| Crystal | Space group | Case | Theory | Result |
|---|---|---|---|---|
| MoN3TaW | R3, No. 146 | uniaxial strain ∥ [0001]: +1.5%, transverse dimensions constant | MACE-MPA-0 (machine-learned potential) | strain energy per atom 5.666 meV per atom; uniaxial normal stress (compression negative) 11.49 GPa |
| C6Ge6Si3Sn | Pm, No. 6 | +1% biaxial strain parallel to (001) | PBEsol | strain energy per atom 2.950 meV per atom; direction-averaged in-plane stress σip (positive for tension) 3.407 GPa |
| MoO6W | - | isolated sheet, biaxial strain ε∥ = +2% | r2SCAN | strain energy per atom 8.139 meV per atom; mean in-plane 2D stress (positive = tensile) 3.706 N/m |
| Pb8S5SeTe2 | P2/m, No. 10 | uniaxial strain ∥ [001]: +4.5%, transverse dimensions constant | PBEsol | strain energy per atom 12.91 meV per atom; uniaxial normal stress (compression negative) 3.380 GPa |
| W2TiMoS8 | P3m1 | +1.6% biaxial strain in the (0001) plane | rev-vdW-DF2 | strain energy per atom 7.446 meV per atom; direction-averaged in-plane stress σip (positive for tension) 3.990 GPa |
| CuPbSc | P-62m, No. 189 | -1.6% biaxial strain parallel to (10-10) | PET-MAD-S 1.6 (machine-learned potential) | strain energy per atom 4.693 meV per atom; direction-averaged in-plane stress σip (positive for tension) -2.253 GPa |
| CGd2N2O2 | P-3m1, No. 164 | -0.75% biaxial strain parallel to (0001) | PET-OMat-S (machine-learned potential) | strain energy per atom 0.973 meV per atom; direction-averaged in-plane stress σip (positive for tension) -1.437 GPa |
| F3In2 | C2/m, No. 12 | +1.5% biaxial strain parallel to (001) | r2SCAN | strain energy per atom 1.153 meV per atom; direction-averaged in-plane stress σip (positive for tension) 0.925 GPa |
| Sn9Si7 | P3m1 | +1.5% biaxial strain in the (0001) plane, other dimensions held | MACE-MPA-0 (machine-learned potential) | strain energy per atom 4.717 meV per atom; direction-averaged in-plane stress σip (positive for tension) 1.703 GPa |
| niobium diarsenide (NbAs2) | C2/m, No. 12 | -3% (100) biaxial strain, out-of-plane dimension fixed | SOGGA | strain energy per atom 35.01 meV per atom; direction-averaged in-plane stress σip (positive for tension) -11.08 GPa |
| Ga4Sb2SnTe | Fmm2, No. 42 | +0.8% biaxial strain parallel to (001) | r2SCAN+D3(BJ) | strain energy per atom 0.965 meV per atom; direction-averaged in-plane stress σip (positive for tension) 0.638 GPa |
| TaNb11 | Immm | +1% biaxial strain in the (010) plane | MACE-MPA-0 (machine-learned potential) | strain energy per atom 1.743 meV per atom; direction-averaged in-plane stress σip (positive for tension) 1.387 GPa |
| Ge2LaPt | Cmcm, No. 63 | under uniaxial strain of +1.2% in the [010] direction | SevenNet-l3i5 (machine-learned potential) | strain energy per atom 0.683 meV per atom; uniaxial normal stress (compression negative) 0.844 GPa |
| Ge2STe | R3m, No. 160 | +0.75% biaxial strain parallel to (0001) | MACE-MPA-0 (machine-learned potential) | strain energy per atom 0.475 meV per atom; direction-averaged in-plane stress σip (positive for tension) 0.409 GPa |
| CGaTa2 MAX phase | P63/mmc, No. 194 | under uniaxial strain of +1.5% in the [1-100] direction | MACE-MPA-0 (machine-learned potential) | strain energy per atom 2.650 meV per atom; uniaxial normal stress (compression negative) 3.925 GPa |
| Al4Ni | I4/m, No. 87 | +1.2% biaxial strain parallel to (001) | EAM (force field) | strain energy per atom 1.133 meV per atom; direction-averaged in-plane stress σip (positive for tension) 1.025 GPa |
| Co4NiRuTi4 | P4/mmm, No. 123 | -1.5% biaxial strain parallel to (001) | PET-OMat-S (machine-learned potential) | strain energy per atom 6.100 meV per atom; direction-averaged in-plane stress σip (positive for tension) -5.027 GPa |
| CoTa2 | I4/mcm, No. 140 | under uniaxial strain of +0.8% in the [001] direction | r2SCAN | strain energy per atom 1.083 meV per atom; uniaxial normal stress (compression negative) 2.608 GPa |
| AlAsIn2N2 | P3m1, No. 156 | +2% biaxial strain parallel to (0001) | PET-OMat-S (machine-learned potential) | strain energy per atom 6.081 meV per atom; direction-averaged in-plane stress σip (positive for tension) 2.737 GPa |
| scheelite-type potassium tetraoxotechnetate(VII) | I41/a, No. 88 | +0.8% biaxial strain parallel to (001) | rSCAN | strain energy per atom 0.103 meV per atom; direction-averaged in-plane stress σip (positive for tension) 0.337 GPa |
| AlGeLaPt | Cmcm, No. 63 | under uniaxial strain of -2% in the [010] direction | MACE-MPA-0 (machine-learned potential) | strain energy per atom 2.434 meV per atom; uniaxial normal stress (compression negative) -1.848 GPa |
| Nb2ScTa6 | P-3m1, No. 164 | uniaxial strain ∥ [11-20]: +2%, transverse dimensions constant | PET-OMat-S (machine-learned potential) | strain energy per atom 4.895 meV per atom; uniaxial normal stress (compression negative) 4.087 GPa |
| delafossite silver aluminum oxide | R-3m, No. 166 | uniaxial strain ∥ [11-20]: +1.5%, transverse dimensions constant | SevenNet-l3i5 (machine-learned potential) | strain energy per atom 2.120 meV per atom; uniaxial normal stress (compression negative) 3.893 GPa |
| AuIn2 | Fm-3m, No. 225 | sheared by +3.6% between the [001] and [110] axes | PET-MAD-S 1.6 (machine-learned potential) | strain energy per atom 1.590 meV per atom; shear stress σs 0.605 GPa |